Simulation summary

| Formula | Space group | Case | Method | Remark | Result | experiment |
|---|---|---|---|---|---|---|
| orthorhombic Hg3SnSe3Te | #38 | - | hybrid DFT (HSE06) | - | calculated energy band gap 0.00 eV | - |
| trigonal Al6Se5S | #156 | at 2 GPa | HSE06+D3 | - | m_e* 0.42 m_e | - |
| rhombohedral BiFeO3 | - | +5.4% [0001]/[11-20] shear strain | TM | - | calculated energy band gap 1.21 eV | - |
| orthorhombic La2Ti2HfZrPt4 | #21 | - | DFT (r2SCAN) | - | density ρ 10.71 g/cm3; average distance from each atom to its closest neighbor 2.794 Å; a-axis lattice constant 6.388 Å; lattice parameter b 10.81 Å; unit cell dimension c 6.396 Å; average distance from the Ti site to its 4 nearest neighbors 2.633 Å | - |
| orthorhombic HfTiGe2O8 | #44 | - | hybrid DFT (HSE06) | - | calculated minimum direct band gap 3.458 eV | - |
| monoclinic Ba2GeSe2S2 | #11 | at the lattice parameters of Ba2SiSe2S2 | DFT (r2SCAN) | doubtful | harmonic average of the effective mass of holes over crystal directions 0.442 m_e | - |
| monoclinic FrK2AgAu2P2 | #12 | - | DFT (PBEsol) | - | harmonic average of the effective mass of holes over crystal directions 0.278 m_e; G_Hill 12.86 GPa; Hill-averaged Young's modulus 33.34 GPa; 50th-percentile optical transition energy 3.080 eV; Poisson's ratio (Hill) 0.296 | - |
| θ-Al2O3 | - | [100] axis strained by +3.6%, remaining dimensions unchanged | hybrid DFT (HSE06) | - | calculated minimum direct band gap 6.517 eV; uniaxial normal stress (compression negative) 9.961 GPa | unstrained Al2O3 (hR10, R-3c): band gap = 8.7 eV (ceramic, >99% purity) |